{"compound": "tetragonal HfCuSiAs", "space_group": "P4/nmm", "system": "r2SCAN structure", "method": "DFT (r2SCAN)", "areal ballistic conductance for transport normal to the (001) plane [×10¹⁵ S/m²]": 0.133, "areal ballistic conductance for transport normal to the (100) plane [×10¹⁵ S/m²]": 0.313, "areal ballistic conductance for transport normal to the (110) plane [×10¹⁵ S/m²]": 0.274, "areal ballistic conductance for transport normal to the (101) plane [×10¹⁵ S/m²]": 0.298, "areal ballistic conductance for transport normal to the (111) plane [×10¹⁵ S/m²]": 0.267}
{"compound": "Heusler Pd₂HfAl", "space_group": "Fm3̄m", "method": "DFT (r2SCAN)", "remark": "not checked against measurements; the lattice has imaginary phonons at 295 K in one or more functionals", "areal ballistic conductance for transport normal to the (001) plane [×10¹⁵ S/m²]": 0.595, "areal ballistic conductance for transport normal to the (110) plane [×10¹⁵ S/m²]": 0.674, "areal ballistic conductance for transport normal to the (111) plane [×10¹⁵ S/m²]": 0.725, "ballistic conductance per area, mean over all planes [×10¹⁵ S/m²]": 0.673}
{"compound": "cubic Al₂Y", "space_group": "Fd3̄m", "system": "r2SCAN structure", "method": "hybrid DFT (HSE06)", "areal ballistic conductance for transport normal to the (001) plane [×10¹⁵ S/m²]": 0.403, "areal ballistic conductance for transport normal to the (110) plane [×10¹⁵ S/m²]": 0.413, "areal ballistic conductance for transport normal to the (111) plane [×10¹⁵ S/m²]": 0.408}
{"compound": "Ta2AlC MAX phase", "space_group": "P63/mmc", "system": "r2SCAN structure", "method": "LAK", "areal ballistic conductance for transport normal to the (0001) plane [×10¹⁵ S/m²]": 0.232, "areal ballistic conductance for transport normal to the (101̄0) plane [×10¹⁵ S/m²]": 0.623, "areal ballistic conductance for transport normal to the (112̄0) plane [×10¹⁵ S/m²]": 0.643, "areal ballistic conductance for transport normal to the (101̄1) plane [×10¹⁵ S/m²]": 0.615}
{"compound": "YPdSn", "space_group": "Pnma", "system": "r2SCAN structure, axes b < a < c", "method": "hybrid DFT (HSE06)", "areal ballistic conductance for transport normal to the (111) plane [×10¹⁵ S/m²]": 0.420}
{"compound": "tetragonal LaOs₂Si₂", "space_group": "I4/mmm", "method": "RPBE", "remark": "not checked against measurements", "areal ballistic conductance for transport normal to the (001) plane [×10¹⁵ S/m²]": 0.629, "areal ballistic conductance for transport normal to the (100) plane [×10¹⁵ S/m²]": 0.408, "areal ballistic conductance for transport normal to the (110) plane [×10¹⁵ S/m²]": 0.413, "areal ballistic conductance for transport normal to the (101) plane [×10¹⁵ S/m²]": 0.456, "areal ballistic conductance for transport normal to the (111) plane [×10¹⁵ S/m²]": 0.420, "ballistic conductance per area, mean over all planes [×10¹⁵ S/m²]": 0.494}
{"compound": "orthorhombic NiSi₂P₃", "space_group": "Imm2", "system": "r2SCAN structure, axes a < c < b", "method": "hybrid DFT (HSE06)", "areal ballistic conductance for transport normal to the (111) plane [×10¹⁵ S/m²]": 0.243}
{"compound": "orthorhombic Y₂Ir₃Si₅", "space_group": "Ibam", "system": "r2SCAN structure, axes c < a < b", "method": "r2SCAN+SOC", "areal ballistic conductance for transport normal to the (111) plane [×10¹⁵ S/m²]": 0.210}
{"compound": "B2 RhZn", "system": "r2SCAN structure", "method": "hybrid DFT (HSE06)", "areal ballistic conductance for transport normal to the (001) plane [×10¹⁵ S/m²]": 1.06, "areal ballistic conductance for transport normal to the (110) plane [×10¹⁵ S/m²]": 1.01, "areal ballistic conductance for transport normal to the (111) plane [×10¹⁵ S/m²]": 1.01}
{"compound": "orthorhombic ZrOsSi", "space_group": "Pnma", "system": "r2SCAN structure, axes b < a < c", "method": "DFT (r2SCAN)", "remark": "it has a gap, or nearly one, in some functional, so may be no metal", "areal ballistic conductance for transport normal to the (111) plane [×10¹⁵ S/m²]": 0.0547}
{"compound": "CsCl-type LaIn", "system": "r2SCAN structure", "method": "LAK", "remark": "the lattice has imaginary phonons at 295 K in one or more functionals", "areal ballistic conductance for transport normal to the (001) plane [×10¹⁵ S/m²]": 0.213, "areal ballistic conductance for transport normal to the (110) plane [×10¹⁵ S/m²]": 0.217, "areal ballistic conductance for transport normal to the (111) plane [×10¹⁵ S/m²]": 0.213}
{"compound": "orthorhombic LuNiGa", "space_group": "Pnma", "system": "r2SCAN structure, axes b < a < c", "method": "DFT (r2SCAN)", "areal ballistic conductance for transport normal to the (111) plane [×10¹⁵ S/m²]": 0.559}
{"compound": "B19 MoRh", "method": "LAK", "remark": "not checked against measurements; the lattice has imaginary phonons at 295 K in one or more functionals", "areal ballistic conductance for transport normal to the (001) plane [×10¹⁵ S/m²]": 0.994, "areal ballistic conductance for transport normal to the (100) plane [×10¹⁵ S/m²]": 1.07, "areal ballistic conductance for transport normal to the (010) plane [×10¹⁵ S/m²]": 1.29, "areal ballistic conductance for transport normal to the (110) plane [×10¹⁵ S/m²]": 1.30, "areal ballistic conductance for transport normal to the (101) plane [×10¹⁵ S/m²]": 1.11, "areal ballistic conductance for transport normal to the (011) plane [×10¹⁵ S/m²]": 1.26}
{"compound": "NiCuSb2", "space_group": "P-3m1", "system": "r2SCAN structure", "method": "r2SCAN+SOC", "areal ballistic conductance for transport normal to the (0001) plane [×10¹⁵ S/m²]": 0.549, "areal ballistic conductance for transport normal to the (101̄0) plane [×10¹⁵ S/m²]": 0.677, "areal ballistic conductance for transport normal to the (112̄0) plane [×10¹⁵ S/m²]": 0.688, "areal ballistic conductance for transport normal to the (101̄1) plane [×10¹⁵ S/m²]": 0.622}
{"compound": "TaPt3", "space_group": "Pmmn", "system": "r2SCAN structure, axes a < c < b", "method": "DFT (PBEsol)", "areal ballistic conductance for transport normal to the (001) plane [×10¹⁵ S/m²]": 0.294, "areal ballistic conductance for transport normal to the (100) plane [×10¹⁵ S/m²]": 0.541, "areal ballistic conductance for transport normal to the (010) plane [×10¹⁵ S/m²]": 0.560, "areal ballistic conductance for transport normal to the (110) plane [×10¹⁵ S/m²]": 0.533, "areal ballistic conductance for transport normal to the (101) plane [×10¹⁵ S/m²]": 0.471, "areal ballistic conductance for transport normal to the (011) plane [×10¹⁵ S/m²]": 0.448}
{"compound": "MnP-type IrSi", "space_group": "Pnma", "system": "r2SCAN structure, axes b < a < c", "method": "DFT (r2SCAN)", "remark": "the lattice has imaginary phonons at 295 K in one or more functionals", "areal ballistic conductance for transport normal to the (111) plane [×10¹⁵ S/m²]": 0.577}